At the PET-OMat-S (machine-learned potential) level, gallium incorporated on the nickel sublattice (next to 2 Ag, 4 Cu, 4 Ni and 2 Sn) in Ni8AgCu4Sn3 (Pmmm) (1 in every 16 substituted) shows a substitution energy E_sub of 0.06 eV.
At the r2SCAN+rVV10 level, Sn substituting for Al (14-fold site) in LuMn4Al8 (C2/m) (1 in 16) shows a substitution energy E_sub of 0.75 eV.
According to PET-MAD-S 1.6 (machine-learned potential), tin incorporated on the niobium sublattice (4-fold site) in Nb3Si2 (P4/mbm) (1 in every 18 substituted) has a substitution energy E_sub of 2.45 eV.
According to DFT-LDA, selenium incorporated on the antimony sublattice (6-fold site) in InSb-IV (Cmcm) (1 in every 12 substituted) (remark: doubtful: it includes the strain energy of another functional's geometry) has a substitution energy E_sub of -0.82 eV.